Computed values

GW (G0W0 from PBEsol) predicts that cubic Tl2RbAsF6 (Fm-3m, No. 225) has a power reflection coefficient at 589 nm of 6.644 %, a 589 nm refractive index of 1.694, an optical extinction coefficient at a wavelength of 589 nm of 0.000, a 193 nm refractive index of 2.055 and an optical extinction coefficient at a wavelength of 193 nm of 0.060.
SevenNet-0+D3(BJ) (machine-learned potential) predicts that HfSnS3Se (Pm) has a volume per atom of 22.4 Å3/atom.
vdW-DF3-opt1 gives triclinic C24H18N6 (P-1, No. 2) a lowest optical phonon frequency at Γ (imaginary shown as negative) of -79.84 cm^-1.
B3PW91 predicts that tetragonal CsRbBrI (P4/mmm, No. 123) (-3% [100] uniaxial strain, lateral dimensions fixed) has a calculated bandgap of 5.44 eV.